Simulation summary

DFT-r2SCAN run on monoclinic B8SbAs5P2 in Pm finished: shear modulus μ = 139 GPa, tensile modulus = 314 GPa